Calculated properties

Crystal, Symmetry, Theory, Formation energy from the elements [eV atom⁻¹]
Lu2PbI2, R-3m, r²SCAN+rVV10, -1.26